Calculated properties

[HSE] wurtzite AlN with Yb on 33.3% of the cation sites, stress-free, one quasi-random Al32Yb16N48 cell: longitudinal sound speed along c at open circuit = 6.65 km/s